Calculated properties

formula	symmetry	case	functional	remark	result
rutile TiO2	P42/mnm, No. 136	Cr at the Ti position (CrTi), charge 0, spin 1, about C2 symmetry, nucleus: Cr with 6 O at 1.76 to 2.08 Å, part of the defect and with the most spin	HSE06	not checked against measurements	eQV_zz/h at the ⁵³Cr nucleus 31.6 MHz; quadrupolar asymmetry parameter η_Q 0.12
2H-WSe2 (P63/mmc) doped on the W site to V/(V + W) = 12.5% (2.0×10²¹ cm⁻³)	-	bulk layered crystal, periodic array of neutral dopants, at the undoped r2SCAN+rVV10 lattice, no spin-orbit coupling	HSE06 on r2SCAN+rVV10 geometries	not checked against measurements	calculated host E_g without dopants 1.496 eV; calculated minimum filled-to-empty band gap E_gap of the doped material across the Brillouin-zone sampling points 0.246 eV
(benzene)(1,3-cyclohexadiene)ruthenium adsorbed on bare W(110)	-	coverage 0.88 per nm², intact	r2SCAN+rVV10	partly dissociated, with a bond stretched by over 18%	shortest bond from adsorbate Ru to surface W 2.36 Å; largest change in Ru-C bond length on adsorption 2.245 Å; largest change in C–C bond distance upon adsorption 0.100 Å; largest change in C-H bond length on adsorption 0.049 Å
gas-phase dissociative electron attachment e⁻ + CrO2(OH)(OtBu) → CrO2(OtBu)⁻ + OH	-	-	ωB97M-V//ωB97X-D3(BJ)	not checked against measurements; the double hybrid and the other functionals disagree	minimum energy thermochemically required for the reaction at 0 K 0.50 eV
amorphous In-Ga-Zn-O (In:Ga:Zn = 2:3:1)	-	O atom (bonded to 1 In and 2 Ga at 1.83 to 2.16 Å), defect-free, quenched sample 5	HSE06 on r2SCAN geometries	such values missed their lab check; a learned potential made the glass	¹⁷O quadrupole coupling constant (C_Q) 4.72 MHz
monoclinic Ga2O3	-	Ca–Ga complex (Ca_{Ga}–Ga_{i}), charge +1, spin 1/2, on the Ga site with 6 O at a mean 2.00 Å, about C1 symmetry, nucleus: O with 3 Ga at 1.82 to 1.84 Å, 1.82 Å from the atom with the most spin	DD-PBE0 on HSE06 geometries	this charge is never the stable one	isotropic hyperfine parameter a for ¹⁷O -83.5 MHz; ¹⁷O anisotropic hfi parameter (A∥ − a)/2 -8.07 MHz; nuclear quadrupole coupling constant of ¹⁷O 6.15 MHz; Voronoi spin population of the atom 0.056 electrons
bare MgO(100)	-	F atom (bonded to Mg of the surface; one of 2 alike) of reacted NF3 (split into FN (on Mg and O) and 2 × F (on Mg)), coverage 0.71 per nm²	r2SCAN ΔSCF on r2SCAN+rVV10 geometries	its lab check passed, but had no case like this; other products may be lower; less sure, as electrons probably drifted into a level that the hole pulls down	F 1s BE (vs. E_vac of the adsorbate-free surface, one-point calibration to experiment) 686.86 eV
Al(CH3CH(CH2)CH3)3Cl adsorbed on Al/Cu-terminated η2-CuAl(001) (axes b < c < a)	-	-	r2SCAN+rVV10//rev-vdW-DF2	the same calculation in rev-vdW-DF2 missed its lab check	formation energy relative to Al(s), CH4(g), HCl(g) and H2(g) 5.31 eV
zinc-blende ZnS(110) bearing a full H2S layer (one per top Zn) that is one-third dissociated to SH and H	-	reaction S-H* + WF6 → S-WF5* + HF (first ligand exchange), 1.22 nm² cell	transition-state theory on r2SCAN+rVV10	this method missed its lab check on barriers; the reference surface relaxed to a lower form	log10 of the rate in s⁻¹ per unoccupied site for gas-phase reactant at 1 Torr crossing the barrier at 100 °C -7.6; log10 of the rate in s⁻¹ per unoccupied site for gas-phase reactant at 1 Torr crossing the barrier at 200 °C -5.8; log10 of the rate in s⁻¹ per unoccupied site for gas-phase reactant at 1 Torr crossing the barrier at 300 °C -4.7; log10 of the rate in s⁻¹ per unoccupied site for gas-phase reactant at 1 Torr crossing the barrier at 400 °C -3.9; log k (base 10, s⁻¹) referenced to the adsorbed state, T = 100 °C 1.2; log k (base 10, s⁻¹) referenced to the adsorbed state, T = 200 °C 3.6
ZrN	Fm-3m, No. 225	Ga diffusion by exchange with a vacancy, on N's site, paired with a vacancy of N, rich limits set by the pure elements or spontaneous vacancies, ignoring other compounds	r2SCAN	this method missed its lab check; diffusion in real samples may be far faster	diffusion activation energy at the equilibrium vacancy concentration under Zr-rich conditions 3.15 eV; diffusion activation energy at the equilibrium vacancy concentration under N-rich conditions 5.36 eV
GaN	P63mc, No. 186	interstitial Be at the threading mixed (a+c) dislocation, Burgers vector 1/3⟨11-23⟩, line along [0001], glide plane (1-100), lowest core structure found, one defect per 10.4 Å of line	HSE06 on r2SCAN geometries	the same calculation in r2SCAN missed its lab check in Si; may not be converged with the cell's size	defect–dislocation interaction energy at defect charge q = +2, with attraction counted as positive 3.64 eV
free-standing ZrO2 slab (parent phase: monoclinic P21/c, orientation: (001), cation layers: 6)	-	2×1 cell, bare, doped with 1 La for Zr and 1 interstitial H per 54 Å² cell, dopants in the second cation layer	r2SCAN+rVV10	this method missed its lab check	E_seg(La) relative to mid-slab sites (negative if the segregated site is preferred) -0.919 eV per La